Simulation summary

Compound & Space group & System & Theory & Remark & Result \\
\hline
ordered ZnS0.5Se0.5 & P-4m2, #115 & +1.5% biaxial strain in the (110) plane & GLLB-SC & - & hole mass (harmonic mean over directions) 0.378 m_e \\
SbBN2 & P-3m1, #164 & +3% uniaxial strain along [0001] & DFT-LDA & - & hole mass (harmonic mean over directions) 0.561 m_e \\
InAlSb2 & P-4m2 & +1% biaxial strain in the (110) plane & DFT (PBEsol) & - & hole mass (harmonic mean over directions) 0.065 m_e; energy relative to the unstrained cell 1.328 meV/atom; mean in-plane stress, positive in tension 0.666 GPa \\
rock-salt RbH & Fm-3m & -0.75% biaxial strain in the (001) plane & vdW-DF-cx & - & hole mass (harmonic mean over directions) 0.886 m_e; energy relative to the unstrained cell 0.311 meV/atom; mean in-plane stress, positive in tension -0.241 GPa \\
PbMg2SSe2 & P-3m1 & - & revPBE & - & hole mass (harmonic mean over directions) 0.363 m_e \\
ScGaO3 & C2/m, #12 & on the lattice of LuGaO3 & DFT (PBE) & doubtful & hole mass (harmonic mean over directions) 1.540 m_e \\
AgZn2GaS4 & Pmn2_1, #31 & - & r2SCAN meta-GGA & - & hole mass (harmonic mean over directions) 0.549 m_e \\
LiBa2LaTi4O12 & I4/mmm, #139 & - & AM05 & doubtful & hole mass (harmonic mean over directions) 2.507 m_e \\
ordered Sn0.5Ge0.5O2 & Pmn2_1, #31 & +3.38% shear strain between [001] and [100] & GLLB-SC & - & hole mass (harmonic mean over directions) 1.668 m_e \\
ordered Ga0.4Al0.6As & I-4m2, #119 & +1.6% biaxial strain in the (001) plane, other dimensions held & revPBE+D3(BJ) & - & hole mass (harmonic mean over directions) 0.203 m_e; energy relative to the unstrained cell 5.825 meV/atom; mean in-plane stress, positive in tension 2.517 GPa \\
Sc4GeO8 & C2/m, #12 & on the lattice of Ga4GeO8 & DFT-LDA & - & hole mass (harmonic mean over directions) 1.790 m_e \\
Ga2B2N3As & P-6m2, #187 & on the lattice of Al2B2N3As & rev-vdW-DF2 & - & hole mass (harmonic mean over directions) 0.173 m_e \\
W2MoO9 & Cmmm, #65 & -1.5% biaxial strain in the (001) plane & r2SCAN meta-GGA & doubtful & hole mass (harmonic mean over directions) 1.813 m_e \\
ordered CdTe0.75Se0.25 & P-43m, #215 & - & r2SCAN meta-GGA & - & hole mass (harmonic mean over directions) 0.206 m_e \\
ordered Al0.25In0.75P & P-43m, #215 & -1% uniaxial strain along [110] & optB88-vdW & - & hole mass (harmonic mean over directions) 0.239 m_e \\
Bi3AlO6 & R3, #146 & - & DFT-LDA & - & hole mass (harmonic mean over directions) 1.543 m_e \\
SnSi5 & Cmc2_1, #36 & - & DFT-LDA & doubtful: the gap is so narrow that the bands may be inverted & hole mass (harmonic mean over directions) 0.287 m_e \\
In2GaAl3N6 & P31m, #157 & -1.2% uniaxial strain along [0001] & RPBE & - & hole mass (harmonic mean over directions) 0.514 m_e \\
YAl3O6 & R3, #146 & on the lattice of InAl3O6 & SCAN & doubtful & hole mass (harmonic mean over directions) 1.973 m_e \\
SnGeSeTe & R3m, #160 & - & r2SCAN+rVV10+SOC & doubtful & hole mass (harmonic mean over directions) 0.242 m_e \\
CaZn3O4 & I-42m & +0.5% uniaxial strain along [100] & DFT (PBEsol) & - & hole mass (harmonic mean over directions) 1.050 m_e; energy relative to the unstrained cell 0.040 meV/atom; uniaxial stress, positive in tension 0.236 GPa \\
double perovskite LiSr2ReO6 & Fm-3m, #225 & - & r2SCAN+SOC & doubtful & hole mass (harmonic mean over directions) 1.687 m_e \\
YAlN2 & P4/mmm, #123 & - & DFT (PBEsol) & - & hole mass (harmonic mean over directions) 0.221 m_e; shear modulus (Hill average) 139.5 GPa; Young's modulus (Hill average) 335.0 GPa; elastic constant C11 376.4 GPa; elastic constant C12 76.63 GPa \\
YGaO3 & C2/m & - & DFT (PBE) & - & hole mass (harmonic mean over directions) 2.551 m_e \\
GeSe & P6_3mc, #186 & at 2 GPa & DFT-LDA & - & hole mass (harmonic mean over directions) 0.163 m_e \\
ScCu2InO4 & C2/m, #12 & - & DFT (PBEsol) & doubtful & hole mass (harmonic mean over directions) 3.308 m_e \\
KYTi2O6 & P4/mmm, #123 & on the lattice of KYHf2O6 & DFT (PBE) & - & hole mass (harmonic mean over directions) 1.578 m_e \\
MgCdZn2O4 & Cm, #8 & - & DFT (PBE) & - & hole mass (harmonic mean over directions) 0.587 m_e \\
Ga5AlAs6 & Cm, #8 & - & DFT (PBE) & - & hole mass (harmonic mean over directions) 0.067 m_e \\
YScAl2N4 & R-3m, #166 & - & DFT (PBEsol) & - & hole mass (harmonic mean over directions) 0.449 m_e; shear modulus (Hill average) 128.2 GPa; Young's modulus (Hill average) 320.6 GPa; elastic constant C11 402.8 GPa; elastic constant C12 133.5 GPa \\
ordered Cd0.5Zn0.5Te & P-4m2, #115 & +1.6% uniaxial strain along [001], other dimensions held & DFT (PBE) & - & hole mass (harmonic mean over directions) 0.142 m_e; energy relative to the unstrained cell 1.151 meV/atom; uniaxial stress, positive in tension 0.856 GPa \\
ordered Cd0.5Zn0.5S & P3m1, #156 & +3% biaxial strain in the (0001) plane, other dimensions held & PBE+U & - & hole mass (harmonic mean over directions) 0.430 m_e \\